Simulation summary

formula & space group & system & method & remark & result \\
\hline
Ga$_2$NP & P$\bar{4}$m2 & - & PET-OMat-S (machine-learned potential) & - & E$_{mix}$ (ref. GaN and GaP, both F$\bar{4}$3m) 221.8 meV/atom \\
Ga2AlAs3 & P3m1 & - & PBE+D3(BJ) & - & calculated lowest direct bandgap 0.717 eV \\
monoclinic indium monoselenide & C2/m & two-dimensional crystal, 1-layer & PBE+D3 & doubtful: it includes the strain energy of another functional's geometry & E$_{form}$ -0.4 eV per atom \\
CuInO2 & P3m1 & - & GGA-PBE & - & E$_{form}$ -0.8 eV per atom \\
InN$_3$Sc$_2$(10$\bar{1}$0) & P$\bar{3}$m1 & 14.0 Å thick film & r²SCAN & - & surface energy per unit area 3.1 J/m^2 \\
ordered Ta$_{0.5}$Nb$_{0.5}$Cr$_2$ & P6$_3$mc & - & optB88-vdW & - & density of states within about 0.4 eV of the Fermi energy 1.048 states/eV per atom \\
AuCrS2 & R-3m & neutral Cr vacancy, 32-atom cell & LAK & doubtful: the moment doesn't fit the electron count, so bands are partly filled on this k-mesh & total magnetic moment per cell 5.778 Bohr magnetons; maximum spin magnetic moment on a single atom 2.987 Bohr magnetons \\
ZrMo$_2$O$_8$ (zirconium molybdate) & - & Nb atom occupying a Mo lattice site in a sheet, 25% Nb-doped & GGA-PBE & doubtful: the cells may differ in a second way, such as a distortion that only some of them made, so their differences needn't come from the stated change & maximum spin magnetic moment on a single atom 0.592 Bohr magnetons \\